| compound | symmetry | case | functional | remark | result | experiment |
|---|---|---|---|---|---|---|
| SrAu5Zn | I-4m2 | - | PET-OMat-S (machine-learned potential) | - | B0 92 GPa | - |
| MoP4 | C2/m | - | HSE06 hybrid DFT | - | theoretical band gap 0.00 eV | - |
| YCuPdIn | F-43m, No. 216 | - | DFT-LDA | - | mean atomic volume 17.6 Å3/atom | - |
| Au3CuAg2 | C2/m, No. 12 | +3% uniaxial strain along [010], other dimensions held | PET-MAD-S 1.6 (machine-learned potential) | - | strain energy per atom 5.779 meV/atom; uniaxial stress σ (positive in tension) 3.593 GPa | - |
| Fe3PdN | Pm-3m | - | r2SCAN meta-GGA | - | unit-cell parameter a 3.848 Å; ρ_calc 8.389 g/cc; average nearest-neighbor distance ⟨dNN⟩ 2.084 Å | a = 3.866 Å (perovskite-like, M on 1a corner site) |
| TiV3C2 | P3m1 | - | SevenNet-0 (machine-learned potential) | - | mean atomic volume 11.6 Å3/atom | - |
| InBiO3 | R-3, No. 148 | - | GGA-PBEsol | - | min. optical phonon freq. at Γ (imag. as negative) 93.43 cm-1; isotropic average of the lattice thermal conductivity tensor at 300 K 3.311 W/m-K; lattice contribution to the thermal conductivity normal to the c axis at 300 K 3.709 W/m-K; κL along the c axis at 300 K 2.517 W/m-K; lattice thermal conductivity (κxx + κyy + κzz)/3 at 300 K with one isotope per element 3.312 W/m-K | - |
| K2BaCd2O4 | C2/m, No. 12 | - | HSE06 hybrid DFT | - | theoretical band gap 2.75 eV | - |
| K2Zn2AsSb | P-6m2, No. 187 | - | GGA-PBEsol | without LO-TO splitting | highest phonon wavenumber at q = 0 (without LO–TO splitting) 230 cm-1 | - |
| BaIr2Ni | R-3m, No. 166 | - | DFT-LDA | - | mean density of states in a window of roughly ±0.2 eV centred on EF 0.796 states/eV per atom; average vF 1.298 10⁵ m/s | - |
| Ag4Al | Immm | - | HSE06 hybrid DFT | - | mean atomic volume 17.2 Å3/atom | - |
| cubic BaFeO3 | - | at 6 GPa | PBEsol+U | - | mean density of states in a window of roughly ±0.2 eV centred on EF 0.379 states/eV per atom; spin polarisation near the Fermi level 20.72 %; largest atomic spin magnetic moment 3.952 Bohr magnetons | - |